{"compound": "initially bare wurtzite-structure ZnO(10-10) in which each of 1.5 O per nm² has been replaced by 2 F", "system": "1.34 nm² supercell", "method": "rev-vdW-DF2//r2SCAN+rVV10", "vacuum level shift relative to the unmodified surface, referenced to the electrostatic potential deep in the slab [eV]": 0.42}
{"compound": "rearranged m-HfO2(001) slab with HCl adsorbed on the bare surface at an areal density of 5.7 nm⁻²", "system": "1.05 nm² supercell", "method": "HSE06//r2SCAN+rVV10", "remark": "a rebuilt layer, which a real surface needn't reach", "vacuum level shift relative to the unmodified surface, referenced to the electrostatic potential deep in the slab [eV]": 0.03}
{"compound": "restructured a-Al2O3 with F after adsorption of 1.8 HF molecules per nm²", "system": "1.11 nm² supercell", "method": "rev-vdW-DF2//r2SCAN+rVV10", "remark": "a rebuilt layer, which a real surface needn't reach; one patch of a glass that a learned potential made", "vacuum level shift relative to the unmodified surface, referenced to the electrostatic potential deep in the slab [eV]": -0.34}
{"compound": "MoS2 nanosheet one layer thick, carrying 8.6 H adatoms per square nanometre", "system": "1.40 nm² supercell", "method": "RPBE//r2SCAN+rVV10", "remark": "a rebuilt layer, which a real surface needn't reach", "vacuum level shift relative to the unmodified surface, referenced to the electrostatic potential deep in the slab [eV]": -0.36}
{"compound": "rearranged OH-terminated amorphous InGaZnO4 after adsorption of 0.9 HCl/nm²", "system": "1.16 nm² supercell", "method": "RPBE//r2SCAN+rVV10", "remark": "a rebuilt layer, which a real surface needn't reach; one patch of a glass that a learned potential made", "vacuum level shift relative to the unmodified surface, referenced to the electrostatic potential deep in the slab [eV]": 0.46}
{"compound": "AlN(10-10), with one NH2 on each top Al and one H on each top N, after replacing 2.2 NH2 per nm² by F", "system": "0.93 nm² supercell", "method": "r2SCAN+rVV10", "vacuum level shift relative to the unmodified surface, referenced to the electrostatic potential deep in the slab [eV]": 0.60}
{"compound": "pristine MgO(100) after adsorption of 11.4 HCl/nm²", "system": "1.41 nm² supercell", "method": "HSE06//r2SCAN+rVV10", "remark": "a rebuilt layer, which a real surface needn't reach", "vacuum level shift relative to the unmodified surface, referenced to the electrostatic potential deep in the slab [eV]": 3.12}
{"compound": "HCl/β-Si3N4(10-10) (1.5 molecules nm⁻² adsorbed on the clean surface)", "system": "1.32 nm² supercell", "method": "r2SCAN+rVV10", "remark": "a rebuilt layer, which a real surface needn't reach", "vacuum level shift relative to the unmodified surface, referenced to the electrostatic potential deep in the slab [eV]": -0.43}